PBE+D3(BJ) run on MoWS2Te2 (space group P3m1), under biaxial strain of -1% in the (0001) plane finished: computed energy band gap = 0.00 eV
PBE+D3(BJ) run on NbW3Se4Te4 (space group Pm) finished: formation energy per atom = -0.36 eV atom⁻¹
DFT-PBE run on Ni4As3Bi (space group Pmm2), uniaxial ε_[100] = -1.5%, ε⊥ = 0 finished: density of states within about 0.2 eV of the Fermi energy = 0.605 states/eV per atom, strain energy = 1.925 meV per atom, uniaxial stress σ (positive in tension) = -2.517 GPa
DFT-PBEsol run on ordered In0.5Al1.5O3 (space group Cm), under biaxial strain of +1.6% in the (010) plane finished: V/N = 10.9 Å^3/atom
DFT-PBEsol run on HfZrVN3 (space group Imm2), -1% biaxial strain in the (001) plane finished: a-axis lattice constant = 3.086 angstrom, b = 4.388 angstrom, unit-cell edge length c = 9.388 angstrom, density ρ = 9.476 g cm⁻³, mean NN distance = 2.162 angstrom, smallest first-neighbour distance of nitrogen = 2.145 angstrom
DFT-PBEsol run on TaHf7Si8 (tantalum hafnium silicide) (space group Pmmm) finished: density of states within about 0.4 eV of the Fermi energy = 0.498 states/eV per atom
PBE+SOC run on BiInSe3 (bismuth indium selenide), two-dimensional crystal, +1.6% equibiaxial in-plane strain (remark: doubtful) finished: valence band maximum below the vacuum level = 6.12 eV
DFT (LDA) run on MoAs (molybdenum arsenide) (space group I4_1md) finished: formation energy per atom = -0.27 eV atom⁻¹